compound	symmetry	case	theory	remark	result
InRhBr6	C2	isolated sheet, 1L nanosheet	HSE06+D3	-	mean nearest-neighbour (NN) spacing 2.507 angstrom; vertical distance between the top and bottom atoms 2.919 angstrom; cell parameter a 6.590 angstrom
TaMoReSe6	Cm	isolated sheet, 1L nanosheet	HSE06+D3	-	mean nearest-neighbour (NN) spacing 2.508 angstrom; vertical distance between the top and bottom atoms 3.362 angstrom; cell parameter a 3.291 angstrom; unit-cell parameter b 17.07 angstrom
SrPtSb	P-6m2	(11-20) surface, 9.0 Å film	r²SCAN	-	mean nearest-neighbour (NN) spacing 2.788 angstrom; slab thickness between the outermost nuclei 7.413 angstrom; minimum atomic pair distance r_min 2.562 angstrom
ordered Sc0.75Ga0.25N (0 1 0) surface	C2/m	film thickness 6.2 Å	HSE06	-	mean nearest-neighbour (NN) spacing 1.993 angstrom; slab thickness between the outermost nuclei 4.987 angstrom; minimum atomic pair distance r_min 1.857 angstrom
Sr3AsSb (1 0 0) surface	Pmmn	film thickness 4.7 Å	HSE06	-	mean nearest-neighbour (NN) spacing 3.100 angstrom; slab thickness between the outermost nuclei 3.758 angstrom; minimum atomic pair distance r_min 2.997 angstrom
Ir3Co (1 0 0) surface	Imm2	film thickness 5.4 Å	GGA-PBEsol	-	mean nearest-neighbour (NN) spacing 2.514 angstrom; slab thickness between the outermost nuclei 3.889 angstrom; minimum atomic pair distance r_min 2.478 angstrom
CdZn2SSe2 (1 0 0) surface	I-4m2	film thickness 6.0 Å	HSE06	-	mean nearest-neighbour (NN) spacing 2.412 angstrom; slab thickness between the outermost nuclei 4.505 angstrom; minimum atomic pair distance r_min 2.309 angstrom
Y2NiIn (1 1 0) surface	P4/mmm	film thickness 7.2 Å	r²SCAN	-	mean nearest-neighbour (NN) spacing 2.948 angstrom; slab thickness between the outermost nuclei 4.917 angstrom; minimum atomic pair distance r_min 2.658 angstrom
Hf2C (10-11) surface	R-3m	film thickness 11.1 Å	r²SCAN	-	mean nearest-neighbour (NN) spacing 2.236 angstrom; slab thickness between the outermost nuclei 9.488 angstrom; minimum atomic pair distance r_min 2.188 angstrom
CoAuSn4	P4/mmm	(101) surface, 11.1 Å film	r²SCAN	-	mean nearest-neighbour (NN) spacing 2.678 angstrom; slab thickness between the outermost nuclei 9.420 angstrom; minimum atomic pair distance r_min 2.555 angstrom
NiAuSn2 (0 0 1) surface	Pmmn	film thickness 9.0 Å	r²SCAN	-	mean nearest-neighbour (NN) spacing 2.618 angstrom; slab thickness between the outermost nuclei 6.506 angstrom; minimum atomic pair distance r_min 2.582 angstrom
LuMn2Ge2	I4/mmm	(100) surface, 3.8 Å film	GGA-PBEsol	-	mean nearest-neighbour (NN) spacing 2.479 angstrom; slab thickness between the outermost nuclei 2.724 angstrom; minimum atomic pair distance r_min 2.378 angstrom
KTl	-	(11-20) thin film, ≈11 Å thick, Tl → In substitution at the outermost Tl sites	GGA-PBEsol	-	mean nearest-neighbour (NN) spacing 3.316 angstrom; vertical distance between the top and bottom atoms 9.055 angstrom; distance from a substituted site to the nearest host atom in the film 2.919 angstrom
Au7Cu2 (10-10) surface	P-62m	film thickness 20.0 Å	r²SCAN	-	mean nearest-neighbour (NN) spacing 2.687 angstrom; slab thickness between the outermost nuclei 18.23 angstrom; minimum atomic pair distance r_min 2.589 angstrom
ZrPtIn (1 1 0) surface	F-43m	film thickness 11.2 Å	r²SCAN	-	mean nearest-neighbour (NN) spacing 2.705 angstrom; slab thickness between the outermost nuclei 9.250 angstrom; minimum atomic pair distance r_min 2.646 angstrom
La6PS5 (0 1 0) surface	C2/m	film thickness 12.4 Å	r²SCAN	-	mean nearest-neighbour (NN) spacing 2.895 angstrom; slab thickness between the outermost nuclei 10.47 angstrom; minimum atomic pair distance r_min 2.818 angstrom
ordered Sr0.5Ca1.5Zn (1 1 0) surface	P4mm	film thickness 5.3 Å	r²SCAN	-	mean nearest-neighbour (NN) spacing 3.026 angstrom; slab thickness between the outermost nuclei 3.008 angstrom; minimum atomic pair distance r_min 2.959 angstrom
Ga3AlP2Sb2 (11-20) surface	P3m1	film thickness 10.2 Å	r²SCAN	-	mean nearest-neighbour (NN) spacing 2.417 angstrom; slab thickness between the outermost nuclei 9.160 angstrom; minimum atomic pair distance r_min 2.296 angstrom
Y2ScGaN4	C2/m	(010) surface, 4.9 Å film	r²SCAN	-	mean nearest-neighbour (NN) spacing 2.159 angstrom; slab thickness between the outermost nuclei 3.350 angstrom; minimum atomic pair distance r_min 2.071 angstrom
Sc5Ru4In (1 0 1) surface	P4/mmm	film thickness 9.4 Å	r²SCAN	-	mean nearest-neighbour (NN) spacing 2.653 angstrom; slab thickness between the outermost nuclei 8.616 angstrom; minimum atomic pair distance r_min 2.519 angstrom
Fe3Co2Pt4 (0 0 1) surface	C2/m	film thickness 15.0 Å	GGA-PBEsol	-	mean nearest-neighbour (NN) spacing 2.533 angstrom; slab thickness between the outermost nuclei 13.75 angstrom; minimum atomic pair distance r_min 2.436 angstrom
MgCu2SnSe4	Pmn21	(010) surface, 14.0 Å film	r²SCAN	-	mean nearest-neighbour (NN) spacing 2.430 angstrom; slab thickness between the outermost nuclei 11.94 angstrom; minimum atomic pair distance r_min 2.341 angstrom
Ti3In2 (0001) surface	R-3m	film thickness 9.8 Å	GGA-PBEsol	-	mean nearest-neighbour (NN) spacing 2.773 angstrom; slab thickness between the outermost nuclei 8.203 angstrom; minimum atomic pair distance r_min 2.713 angstrom
La3Pd2Sn4 (0 1 0) surface	C2/m	film thickness 4.7 Å	r²SCAN	-	mean nearest-neighbour (NN) spacing 2.748 angstrom; slab thickness between the outermost nuclei 3.019 angstrom; minimum atomic pair distance r_min 2.598 angstrom
TaPd (1 1 0) surface	P4/mmm	film thickness 3.9 Å	r²SCAN	-	mean nearest-neighbour (NN) spacing 2.659 angstrom; slab thickness between the outermost nuclei 1.800 angstrom; minimum atomic pair distance r_min 2.644 angstrom
Cr5Co (1 0 0) surface	Cmmm	film thickness 7.9 Å	GGA-PBEsol	doubtful	mean nearest-neighbour (NN) spacing 2.384 angstrom; slab thickness between the outermost nuclei 5.981 angstrom; minimum atomic pair distance r_min 2.365 angstrom
NbSiSb (1 0 0) surface	P4/nmm	film thickness 5.4 Å	r²SCAN	-	mean nearest-neighbour (NN) spacing 2.658 angstrom; slab thickness between the outermost nuclei 3.756 angstrom; minimum atomic pair distance r_min 2.481 angstrom
TaRh2Ni (1 0 0) surface	I4/mmm	film thickness 5.8 Å	r²SCAN	-	mean nearest-neighbour (NN) spacing 2.605 angstrom; slab thickness between the outermost nuclei 3.894 angstrom; minimum atomic pair distance r_min 2.542 angstrom
MgZrIrAl (1 1 0) surface	F-43m	film thickness 9.0 Å	r²SCAN	-	mean nearest-neighbour (NN) spacing 2.614 angstrom; slab thickness between the outermost nuclei 9.184 angstrom; minimum atomic pair distance r_min 2.514 angstrom
RbBrF6 (11-20) surface	R-3m	film thickness 3.9 Å	HSE06	-	mean nearest-neighbour (NN) spacing 1.992 angstrom; slab thickness between the outermost nuclei 2.593 angstrom; minimum atomic pair distance r_min 1.858 angstrom
MnAlGe (1 0 0) surface	Pnma	film thickness 9.3 Å	r²SCAN	-	mean nearest-neighbour (NN) spacing 2.623 angstrom; slab thickness between the outermost nuclei 9.158 angstrom; minimum atomic pair distance r_min 2.573 angstrom
Pb4S2SeTe (10-10) surface	R-3m	film thickness 5.0 Å	HSE06	-	mean nearest-neighbour (NN) spacing 2.769 angstrom; slab thickness between the outermost nuclei 3.183 angstrom; minimum atomic pair distance r_min 2.615 angstrom